Computed values

formula & case & functional & calculated smallest direct gap [eV] \\
\hline
HfS$_{3}$ & 2D sheet, strained +2.4% along both in-plane axes & DFT (r2SCAN) & 1.605 \\